First-principles data

When Y4Ag3Al [No. 123] is calculated with r²SCAN, the plasma energy ħω_p is 3.7 eV, the Fermi velocity vF (rms) is 0.44 ×10⁶ m/s, the spin-summed Fermi-level DOS is 0.66 per eV per atom, the electron-phonon interaction constant λel-ph is 0.47, the transport electron-phonon coupling constant is 0.51 and the median phonon energy weighted by α_tr²F(ω)/ω is 7.9 meV.